{"compound": "Pb3Si3N8", "space_group": "P-6", "system": "+1.6% biaxial strain in the (0001) plane, other dimensions held", "method": "HSE06", "computed band gap [eV]": 1.11}